DFT results

At the HSE06 + spin-orbit coupling level, an Al$_{0.625}$Ga$_{0.375}$Sb/AlSb heterostructure, (110) orientation, at the in-plane lattice constant of AlSb shows a conduction band offset E$_{c}$(second layer) − E$_{c}$(first layer) of 0.092 eV, a valence band offset E$_{v}$(first layer) − E$_{v}$(second layer) of 0.189 eV, a calculated band gap of the first layer of 1.262 eV and a calculated band gap of the second layer of 1.543 eV.
At the r²SCAN+rVV10 with HSE06 band edges level, perovskite GdScO$_{3}$(110) contacted by MAX-phase Zr$_{2}$InN(0001) (remark: this method failed a lab check: a barrier's change between two metals on one substrate; 4f levels left out) shows an electron injection barrier of 1.84 eV and a hole injection barrier of 4.44 eV.
According to HSE06 hybrid DFT, cubic InAs(110) on a cubic CdSe(110) substrate, fit 2 (remark: this method missed its lab check) has a valence band offset E$_{v}$(film) − E$_{v}$(substrate) of 0.92 eV and a conduction band offset E$_{c}$(film) − E$_{c}$(substrate) of -0.19 eV.
At the r²SCAN with HSE06 band edges level, TaNi2Ga on 3C-SiC(001) (remark: this method failed its lab check) shows an electron injection barrier of 0.77 eV and a hole injection barrier of 1.45 eV.
According to r²SCAN+rVV10, P-4m2 CdZnTe2(100) [zincblende (110)] on Pnma YScO3(100) has a work of separation of 0.54 J/m2, a shortest interatomic distance across the interface of 2.22 Å and an interface dipole barrier of 0.70 eV.
At the r²SCAN+rVV10 level, the InSe(0001) [P-6m2]/rhombohedral Sr$_{2}$NI(0001) interface shows a work of separation of 0.15 J/m2, a shortest interatomic distance across the interface of 3.99 Å and an interface dipole barrier of 0.14 eV.
At the r²SCAN+rVV10 level, the hexagonal PtSb(10-10)/rhombohedral AlF$_{3}$(11-20) interface shows a shortest interatomic distance across the interface of 3.02 Å and an interface dipole barrier of -1.45 eV.
According to r²SCAN+rVV10, the L10 NbIr(110)/hexagonal Li$_{3}$P(10-10) interface (remark: this method failed a lab check: work of separation) has a work of separation of 1.80 J/m2.
At the r²SCAN+rVV10 level, the tetragonal CuMnAs(001)/cubic LaAlO$_{3}$(100) interface shows a shortest interatomic distance across the interface of 2.01 Å and an interface dipole barrier of 1.09 eV.
At the r²SCAN with HSE06 band edges level, Ti3Ga on Si(001) (remark: this method failed its lab check) shows an electron injection barrier of 0.37 eV and a hole injection barrier of 0.75 eV.
According to r²SCAN with HSE06 band edges, the interface between Zr$_{2}$Rh and Cd$_{2}$SeTe(001) (remark: this method failed its lab check) has an electron injection barrier of -0.27 eV and a hole injection barrier of 1.37 eV.
According to r²SCAN+rVV10, the hexagonal Ru$_{7}$B$_{3}$(0001)/rhombohedral NaTmS$_{2}$(0001) interface (remark: this method failed a lab check: work of separation) has a work of separation of 1.38 J/m2.
According to r²SCAN+rVV10 with HSE06 band edges, hexagonal BN(0001) contacted by orthorhombic NiSi(011) (remark: this method failed a lab check: a barrier's change between two metals on one substrate) has an electron injection barrier of 3.06 eV and a hole injection barrier of 2.46 eV.
At the r²SCAN+rVV10 level, the orthorhombic YF$_{3}$(010)/orthorhombic BaPbO$_{3}$(100) interface shows a work of separation of 0.88 J/m2, a shortest interatomic distance across the interface of 2.23 Å and an interface dipole barrier of 0.96 eV.
According to a dielectric-dependent hybrid + spin-orbit coupling, a BaZr$_{0.5}$Ti$_{0.5}$O$_{3}$/Ba$_{0.5}$Sr$_{0.5}$ZrO$_{3}$ heterostructure, (001) orientation, at the in-plane lattice constant of Ba$_{0.5}$Sr$_{0.5}$ZrO$_{3}$ (remark: this method failed a lab check: barrier for electrons) has a conduction band offset E$_{c}$(second layer) − E$_{c}$(first layer) of 1.017 eV.
At the r²SCAN+rVV10 level, the cubic YPt$_{3}$(100)/phase III KNO$_{3}$(11-20) interface shows a shortest interatomic distance across the interface of 2.35 Å and an interface dipole barrier of 0.77 eV.
At the HSE06 + spin-orbit coupling level, an Al$_{0.6875}$Ga$_{0.3125}$P/GaAs$_{0.25}$P$_{0.75}$ heterostructure, (001) orientation, at the in-plane lattice constant of GaP shows a conduction band offset E$_{c}$(second layer) − E$_{c}$(first layer) of 0.404 eV, a valence band offset E$_{v}$(first layer) − E$_{v}$(second layer) of -0.620 eV, a calculated band gap of the first layer of 2.203 eV and a calculated band gap of the second layer of 1.987 eV.
At the r²SCAN+rVV10 level, the monoclinic Te$_{2}$O$_{5}$(100)/orthorhombic Ca$_{2}$Si(001) interface shows a work of separation of 4.16 J/m2, a shortest interatomic distance across the interface of 1.67 Å and an interface dipole barrier of 4.03 eV.
According to r²SCAN+rVV10, the hexagonal Zr(0001)/P-AuBr(001) interface (remark: this method failed a lab check: work of separation) has a work of separation of 3.70 J/m2.
According to r²SCAN+rVV10 with HSE06 band edges, Pnma Sb2Se3(101) on Fm-3m CdF2(110) has a valence band offset E$_{v}$(film) − E$_{v}$(substrate) of 3.37 eV and a conduction band offset E$_{c}$(film) − E$_{c}$(substrate) of -0.52 eV.
According to r²SCAN+rVV10 with HSE06 band edges, chalcopyrite-type CuPN$_{2}$(100) contacted by hexagonal Hf$_{2}$S(0001) (remark: this method failed a lab check: a barrier's change between two metals on one substrate) has an electron injection barrier of 1.59 eV and a hole injection barrier of 1.70 eV.
At the r2SCAN meta-GGA level, the interface between Mg and AlAs(001) shows an energy per unit interface area of 0.05 J/m2.
At the r²SCAN+rVV10 level, BN(0001) (layered boron nitride structure) covered by Ag(001) (remark: this method failed its lab check) shows a θ$_{c}$ of 134 deg.
According to r²SCAN+rVV10 with HSE06 band edges, 1L-WS$_{2}$ supported on Ir(111) (remark: this method failed a lab check: a barrier's change between two contacts, against spectra) has an electron injection barrier of 0.836 eV and a hole injection barrier of 1.231 eV.